barium scandium arsenide BaScAs [P4/nmm, tetragonal], substitutional antimony on the arsenic site, on 1 of 8 sublattice sites
functional: optB88-vdW
average DOS within approximately ±0.4 eV of the Fermi level: 1.040 states/eV per atom

YbMgGe [Pnma], (100) surface, 7.2 Å film
functional: r2SCAN meta-GGA
work function φ: 2.17 eV

intermetallic Sr2Pd5Au5 [Pmmm, orthorhombic], substitutional calcium on the strontium site (next to 6 Au and 12 Pd), on 1 of 4 sublattice sites
functional: r2SCAN meta-GGA
lattice parameter along the a axis: 4.488 angstrom
b-axis length: 5.507 angstrom
unit-cell parameter c: 9.592 angstrom
mean dopant–neighbour distance over the 18 closest atoms: 3.405 angstrom
ΔV/V (per-atom volumes): -0.882 %

La2Ir4CoAs3 [P-4m2], neutral As-on-Ir antisite (site 1 of 3), 30-atom cell
functional: PBEsol+DMFT
long-time d-shell moment in the paramagnet (maximum over sites): 1.369 μ_B
largest instantaneous d-electron local moment: 1.786 μ_B